Computed values

crystal & symmetry & case & theory & shortest bond length of W at the dislocation core [Å] & Loewdin partial charge of the tungsten atom at the dislocation core [e] & distance r from the core center, most stable site [Å] & ΔV/V (Voronoi) of its most favorable site in the clean core [%] \\
\hline
iridium & Fm$\bar{3}$m & tungsten replacing iridium at the 60-degree (1/2)⟨110⟩ dislocation, b = 1/2⟨110⟩, ξ ∥ ⟨110⟩, (111) glide plane, defect repeated periodically every 8.1 Å along the line & DFT-PBEsol & 2.66 & 0.22 & 4.7 & 4.3 \\